DFT results

1. rhombohedral indium gallium zinc oxide (R3m, No. 160), Fe(Ga), 300 K, relaxation time approx., ordered approximant, 1e20 defects/cc, each with charge +1 and 4 unpaired e⁻, excl. free-carrier scattering: r2SCAN + T-matrix and Boltzmann transport (remark: this method missed its lab check on dopants that give free carriers; the defect's scattering is probably a little low; leaves out scattering by the defect's spin or reorientation; the change in the bonds probably reaches beyond the atoms calculated; the real, disordered material conducts heat much less well) phonon MFP Λ at κ_cum/κ_L = 50% 170 nm